Calculated properties

Crystal & System & Method & Remark & Result \\
\hline
aqueous cleavage of the Si-Si bond of Si(SiH3)(CH3)(OH)-SiH3 (a cluster model of silicon with carbon) by HF & 3 further explicit waters, etchant at 1 mol/L, associative path & LC-ωPBE-D3(BJ)/SMD//B3LYP-D4 & this method missed its lab check & free energy of the pre-reaction complex with respect to the isolated reactants at 25 °C 18.5 kJ mol⁻¹; free energy of TS1 with respect to the isolated reactants at 25 °C (Si–F formation with 2 H transfers) 79.1 kJ mol⁻¹; Gibbs free energy change for forming the intermediate adduct from the separated reactants at 25 °C 76.4 kJ mol⁻¹; Gibbs free energy change from the separate reactants to transition state 2 (Si–Si bond rupture with 2 H transfers) at 25 °C 103.1 kJ mol⁻¹; G(product complex) − G(separated reactants) at 25 °C -89.5 kJ mol⁻¹ \\
H3O⁺-assisted hydrolysis of SiH2(GeH3)–GeH3 (a cluster mimicking SiGe) at the Si–Ge bond in water & 3 further explicit waters, etchant at 1 mol/L, direct path with no adduct & PBE0-D3(BJ)/SMD//B3LYP-D4 & this method missed its lab check; probably too high, as the hydronium must stay beside the bond & free energy of the pre-reaction complex with respect to the isolated reactants at 25 °C 31.3 kJ mol⁻¹; ΔG(25 °C) for separated reactants → TS (Si–Ge cleavage with Si–O formation and 2 H transfers) 163.1 kJ mol⁻¹; G(product complex) − G(separated reactants) at 25 °C 7.2 kJ mol⁻¹ \\
wet-etch step in which aqueous H3PO4 breaks the Al-N bond of [Al(OH)3-NH2]⁻ (model cluster for AlN at high pH) & 3 further explicit waters, etchant at 1 mol/L, a path on which the metal first binds the new group & ωB97M-V/C-PCM//B3LYP-D4 & this method missed its lab check; includes the metal's uptake of water; the metal may hold too few waters & free energy of the pre-reaction complex with respect to the isolated reactants at 25 °C -93.8 kJ mol⁻¹; Gibbs free energy of the first transition state (Al-O bond formation) relative to the separated reactants at 25 °C -87.1 kJ mol⁻¹; ΔG of the intermediate vs. separated reactants (bond intact, new ligand other than H2O on the metal, 25 °C) -116.2 kJ mol⁻¹; Gibbs free energy of TS2 (Al–N bond cleavage) relative to the separated reactants at 25 °C -104.9 kJ mol⁻¹; G(product complex) − G(separated reactants) at 25 °C -140.7 kJ mol⁻¹ \\
the aqueous cleavage of the W-O bond of WO2(OH)-OWO2OH (a cluster model of WO3) by NH3 & 3 further explicit waters, etchant at 1 mol/L, a path on which the metal first binds the new group & PBE0-D3(BJ)/SMD//B3LYP-D4 & this method missed its lab check; includes the metal's uptake of water; the metal may hold too few waters; forms with a further bridge, which can be much lower, were left out & free energy of the pre-reaction complex with respect to the isolated reactants at 25 °C -69.8 kJ mol⁻¹; ΔG_TS1 referenced to the separate reactants (W–N bond making and H transfer, T = 25 °C) 7.2 kJ mol⁻¹; ΔG of the intermediate vs. separated reactants (bond intact, new ligand other than H2O on the metal, 25 °C) -47.2 kJ mol⁻¹; Gibbs free energy of TS2 (W–O bond cleavage) relative to the separated reactants at 25 °C -2.5 kJ mol⁻¹; G(product complex) − G(separated reactants) at 25 °C -28.4 kJ mol⁻¹ \\